According to harmonic transition-state theory on r²SCAN+rVV10//rev-vdW-DF2, the reaction MoCp2Cl2* → Mo(cyclo[CCHCHCHCH])CpCl2* + H* on Mo(110) precovered with 9.1 NH per nm² (in-plane cell area 1.75 nm²) (remark: the same calculation in rev-vdW-DF2 missed its lab check on clean surfaces' barriers; the layer has a lower arrangement that the search missed; the layer rearranges into a higher form than its reference, and a lower one may exist; the barrier may be too low, as DFT didn't follow the whole path; any barrier to entering the layer is left out; may be too fast, as any rise to the separated fragments isn't counted) has a common logarithm of the reaction probability per surface collision from the gas phase at 300 °C, layer blocking not included of 0.0.
According to harmonic transition-state theory on rev-vdW-DF2, the reaction Rh(MeCp)(chd)* → Rh(MeCp)* + chd* on Rh(211) precovered with 11.2 H per nm² (1.78 nm² cell, chd: 1,3-cyclohexadiene) (remark: this method missed its lab check on clean surfaces' barriers; DFT didn't follow the whole path; an earlier saddle may be higher; may be too fast, as any rise to the separated fragments isn't counted) has a common logarithm of the reaction probability per surface collision from the gas phase at 300 °C, layer blocking not included of 0.0.
According to harmonic transition-state theory on RPBE//rev-vdW-DF2, the reaction HCOOH* → HCO* + OH* on Ir(211) precovered with 1.6 acac per nm² (1.82 nm² cell, acac: acetylacetonate) (remark: the layer has a lower arrangement that the search missed; counts from the reactant's rearranged layer; the top may be too high, as its layer is in a higher form than the reactant's; the search may have missed a lower arrangement of the layer; any barrier to entering the layer is left out) has a common logarithm of the reaction probability per surface collision from the gas phase at 300 °C, layer blocking not included of -9.8.
According to harmonic transition-state theory on r²SCAN+rVV10//rev-vdW-DF2, HCOOH* dissociation to COOH* and H* on the Ru(10-15) surface with 1.8 preadsorbed EtCp ligands per nm² (in-plane cell area 1.69 nm²) (remark: the same calculation in rev-vdW-DF2 missed its lab check on clean surfaces' barriers; any barrier to entering the layer is left out; the saddle is mainly another motion than the bond's breaking) has a common logarithm of the reaction probability per surface collision from the gas phase at 300 °C, layer blocking not included of 0.0.
According to harmonic transition-state theory on optB88-vdW//rev-vdW-DF2, the bond scission step AlH(CH<sub>3</sub>)<sub>2</sub>* → Al(CH<sub>3</sub>)<sub>2</sub>* + H* on the Al/Sc-terminated (111) facet of Al<sub>3</sub>Sc at an initial coverage of 8.6 Cl* per nm² (in-plane cell area 1.16 nm²) (remark: the same calculation in rev-vdW-DF2 missed its lab check on clean surfaces' barriers; the saddle has no imaginary mode on a rigid slab; the layer rearranges into a higher form than its reference, and a lower one may exist; any barrier to entering the layer is left out) has a common logarithm of the reaction probability per surface collision from the gas phase at 300 °C, layer blocking not included of 0.0.